| Compound | Space group | Functional | Remark | Alloy formation enthalpy from the R3̄m parent compounds NaRhSe₂ and NaInSe₂ [meV per atom] |
|---|---|---|---|---|
| Na₄In₃RhSe₈ | R3̄m | TPSS | doubtful: it includes the strain energy of another functional's geometry | 9.336 |